Computed values

| Crystal | Symmetry | Theory | Resistivity at 300 K of a square wire 8 nm wide in r2SCAN [μΩ cm] |
|---|---|---|---|
| tetragonal LiPt2Zn | I4/mmm | r²SCAN | 14.0 |
| tetragonal LiZrSiAs | P4/nmm | r²SCAN | 40.4 |